DFT results

Crystal, Case, Theory, Remark, Nuclear quadrupole coupling constant CQ of ⁴⁷Ti [MHz]
rutile (TiO2), "Pd on the Ti site, charge -2, spin 1, about D2h symmetry, nucleus: Ti with 6 O at 1.86 to 2.00 Å, 3.57 Å from the atom with the most spin, mean of 4 alike", PBEsol on HSE06 geometries, not checked against measurements, -26.1